Calculated properties

cubic VAg₃ (#221), +0.5% [111] uniaxial strain / DFT-LDA / average DOS within approximately ±0.2 eV of the Fermi level: 0.774 states/eV per atom / average band velocity magnitude at E_F: 3.244 10⁵ m/s / spin polarization ratio near the Fermi energy: 32.84 % / maximum spin magnetic moment on a single atom: 2.625 μB